alpha-Al$_{2}$O$_{3}$, $\mathrm{Ru_{i}}$ defect, charge +3, spin 1/2, about C1 symmetry, nucleus: O with 3 Al at 1.86 to 2.11 Å and 1 Ru at 1.93 Å, 1.93 Å from the atom with the most spin by DD-PBE0 on HSE06 geometries → isotropic ¹⁷O hyperfine constant A$_{iso}$ -5.09 MHz, anisotropic ¹⁷O hyperfine coupling constant b (A∥ = a + 2b) -10.3 MHz, electric quadrupole interaction constant eQV_zz/h of O-17 -3.40 MHz, net spin within the atom's Voronoi cell 0.054 electrons
zircon-type ZrSiO$_{4}$, $\mathrm{N_{O}}$-$\mathrm{P_{Si}}$ complex, charge +1, spin 1/2, about Cs symmetry, nucleus: O with 1 P at 1.54 Å and 2 Zr at 2.20 to 2.42 Å, 2.43 Å from the atom with the most spin by r2SCAN on HSE06 geometries (remark: in a test radical the isotropic part was over 25% off the all-electron value) → isotropic ¹⁷O hyperfine constant A$_{iso}$ -0.42 MHz, anisotropic ¹⁷O hyperfine coupling constant b (A∥ = a + 2b) -3.99 MHz
baddeleyite (ZrO$_{2}$), $\mathrm{N_{O}}$-$\mathrm{Ti_{Zr}}$ complex, charge 0, spin 1/2, on the O site with 3 Zr at a mean 2.09 Å, about C1 symmetry, nucleus: O with 3 Zr at 2.05 to 2.16 Å, 2.83 Å from the atom with the most spin by HSE06 (remark: this charge is never the stable one) → isotropic ¹⁷O hyperfine constant A$_{iso}$ -5.12 MHz, anisotropic ¹⁷O hyperfine coupling constant b (A∥ = a + 2b) -3.76 MHz, electric quadrupole interaction constant eQV_zz/h of O-17 -0.59 MHz, asymmetry parameter of the electric-field-gradient (EFG) tensor 0.88, net spin within the atom's Voronoi cell 0.022 electrons, integrated s spin density inside the atomic PAW sphere 0.001 electrons
hafnium oxide (HfO$_{2}$) (Pca2$_{1}$, no. 29), $\mathrm{C_{O}}$-$\mathrm{Sc_{Hf}}$ complex, charge 0, spin 1/2, on the O site with 3 Hf at a mean 2.10 Å, about C1 symmetry, nucleus: O with 3 Hf at 2.04 to 2.12 Å, 2.65 Å from the atom with the most spin by DD-PBE0 on HSE06 geometries (remark: this charge is never the stable one; the electron may be partly the host's own) → isotropic ¹⁷O hyperfine constant A$_{iso}$ -10.3 MHz, anisotropic ¹⁷O hyperfine coupling constant b (A∥ = a + 2b) -4.12 MHz, electric quadrupole interaction constant eQV_zz/h of O-17 1.74 MHz, net spin within the atom's Voronoi cell 0.029 electrons
rutile SnO$_{2}$ (P4$_{2}$/mnm, no. 136), $\mathrm{Os_{Sn}}$ defect, charge +1, spin 3/2, about D2h symmetry, nucleus: O with 3 Sn at 2.05 to 2.08 Å, 3.79 Å from the atom with the most spin, mean of 4 alike by r2SCAN on HSE06 geometries (remark: in a test radical the isotropic part was over 25% off the all-electron value) → isotropic ¹⁷O hyperfine constant A$_{iso}$ -3.62 MHz, anisotropic ¹⁷O hyperfine coupling constant b (A∥ = a + 2b) -0.57 MHz
tetragonal SrTiO3 (I4/mcm), Tc on Ti's site, charge +2, spin 1/2, about C1 symmetry, nucleus: O with 1 Tc at 1.87 Å, 1 Ti at 2.13 Å and 2 Sr at 2.73 to 2.75 Å, 1.87 Å from the atom with the most spin by HSE06 (remark: some of the distortion may be the host's own) → isotropic ¹⁷O hyperfine constant A$_{iso}$ -6.56 MHz, anisotropic ¹⁷O hyperfine coupling constant b (A∥ = a + 2b) -16.9 MHz, net spin within the atom's Voronoi cell 0.100 electrons, integrated s spin density inside the atomic PAW sphere 0.001 electrons, spin-up minus spin-down p occupation in the atom's PAW sphere 0.073 electrons
magnesium oxide (MgO), $\mathrm{Ga_{Mg}}$-$\mathrm{N_{O}}$ complex, charge +1, spin 1/2, about C2v symmetry, nucleus: O with 6 Mg at 2.08 to 2.11 Å, 3.04 Å from the atom with the most spin, mean of 4 alike by r2SCAN on HSE06 geometries (remark: in a test radical the isotropic part was over 25% off the all-electron value) → isotropic ¹⁷O hyperfine constant A$_{iso}$ -0.62 MHz, anisotropic ¹⁷O hyperfine coupling constant b (A∥ = a + 2b) -1.65 MHz
quartz (SiO$_{2}$) (P3$_{2}$21, no. 154), $\mathrm{S_{O}}$-$\mathrm{V_{O}}$ complex, charge +1, spin 1/2, about C1 symmetry, nucleus: O with 2 Si at 1.61 Å, 4.64 Å from the atom with the most spin by PBEsol on HSE06 geometries (remark: this charge is never the stable one) → isotropic ¹⁷O hyperfine constant A$_{iso}$ -15.3 MHz, anisotropic ¹⁷O hyperfine coupling constant b (A∥ = a + 2b) -1.46 MHz, electric quadrupole interaction constant eQV_zz/h of O-17 -5.10 MHz, net spin within the atom's Voronoi cell 0.012 electrons
HfZrO4 (Pc), C on O's site next to Sc on Hf's site, polar orthorhombic phase, Hf and Zr in alternate (001) planes, charge +2, spin 1/2, on the O site with 1 Hf and 2 Zr at a mean 2.11 Å, about C1 symmetry, nucleus: O with 1 C at 1.36 Å, 1 Sc at 2.17 Å, 1 Hf at 2.21 Å and 1 Zr at 2.60 Å, 1.36 Å from the atom with the most spin by HSE06 → isotropic ¹⁷O hyperfine constant A$_{iso}$ -13.4 MHz, anisotropic ¹⁷O hyperfine coupling constant b (A∥ = a + 2b) -19.5 MHz, electric quadrupole interaction constant eQV_zz/h of O-17 -7.37 MHz, asymmetry parameter of the electric-field-gradient (EFG) tensor 0.69, net spin within the atom's Voronoi cell 0.112 electrons, integrated s spin density inside the atomic PAW sphere 0.002 electrons
rutile GeO2 (P42/mnm), Ru on Ge's site, charge +1, spin 3/2, about D2h symmetry, nucleus: O with 2 Ge at 1.89 Å and 1 Ru at 1.94 Å, 1.94 Å from the atom with the most spin, mean of 2 alike by DD-PBE0 on HSE06 geometries → isotropic ¹⁷O hyperfine constant A$_{iso}$ -1.04 MHz, anisotropic ¹⁷O hyperfine coupling constant b (A∥ = a + 2b) -3.98 MHz, electric quadrupole interaction constant eQV_zz/h of O-17 7.22 MHz, net spin within the atom's Voronoi cell 0.086 electrons
β-Ga$_{2}$O$_{3}$, $\mathrm{Fe_{Ga}}$-$\mathrm{Hf_{Ga}}$ complex, charge +1, spin 5/2, on the Ga site with 6 O at a mean 2.00 Å and the Ga site with 6 O at a mean 2.00 Å, about C1 symmetry, nucleus: O with 2 Ga at 1.84 to 1.95 Å and 1 Fe at 1.92 Å, 1.92 Å from the atom with the most spin by PBEsol on HSE06 geometries → isotropic ¹⁷O hyperfine constant A$_{iso}$ -13.6 MHz, anisotropic ¹⁷O hyperfine coupling constant b (A∥ = a + 2b) -2.17 MHz, electric quadrupole interaction constant eQV_zz/h of O-17 3.71 MHz, net spin within the atom's Voronoi cell 0.204 electrons
cubic Y$_{2}$O$_{3}$ (Ia-3, no. 206), $\mathrm{Si_{Y}}$ defect, charge +2, spin 1/2, on the Y site with 6 O at a mean 2.28 Å, about C1 symmetry, nucleus: O with 3 Y at 2.23 to 2.34 Å, with the most spin by DD-PBE0 on HSE06 geometries → isotropic ¹⁷O hyperfine constant A$_{iso}$ -44.5 MHz, anisotropic ¹⁷O hyperfine coupling constant b (A∥ = a + 2b) -124 MHz, electric quadrupole interaction constant eQV_zz/h of O-17 -14.8 MHz, net spin within the atom's Voronoi cell 0.840 electrons
hexagonal La$_{2}$O$_{3}$ (P-3m1, no. 164), $\mathrm{Zr_{La}}$-$\mathrm{O_{i}}$ complex, charge +2, spin 1/2, about C1 symmetry, nucleus: O with 4 La at 2.36 to 2.45 Å, 3.78 Å from the atom with the most spin by DD-PBE0 on HSE06 geometries → isotropic ¹⁷O hyperfine constant A$_{iso}$ -3.50 MHz, anisotropic ¹⁷O hyperfine coupling constant b (A∥ = a + 2b) -3.87 MHz, electric quadrupole interaction constant eQV_zz/h of O-17 -0.48 MHz, net spin within the atom's Voronoi cell 0.022 electrons
HfSiO4 (I41/amd), B on Si's site next to N on O's site, charge +3, spin 1/2, about C1 symmetry, nucleus: O with 1 Si at 1.63 Å and 2 Hf at 2.10 to 2.39 Å, 2.81 Å from the atom with the most spin by DD-PBE0 on HSE06 geometries → isotropic ¹⁷O hyperfine constant A$_{iso}$ -5.63 MHz, anisotropic ¹⁷O hyperfine coupling constant b (A∥ = a + 2b) -2.38 MHz, electric quadrupole interaction constant eQV_zz/h of O-17 -3.02 MHz, net spin within the atom's Voronoi cell 0.013 electrons
sinoite (Si$_{2}$N$_{2}$O), $\mathrm{P_{Si}}$-$\mathrm{P_{Si}}$ complex, charge -1, spin 1/2, about C1 symmetry, nucleus: O with 2 Si at 1.62 Å, 3.16 Å from the atom with the most spin by PBEsol on HSE06 geometries (remark: this charge is never the stable one) → isotropic ¹⁷O hyperfine constant A$_{iso}$ -15.9 MHz, anisotropic ¹⁷O hyperfine coupling constant b (A∥ = a + 2b) -3.67 MHz, electric quadrupole interaction constant eQV_zz/h of O-17 -5.20 MHz, net spin within the atom's Voronoi cell 0.041 electrons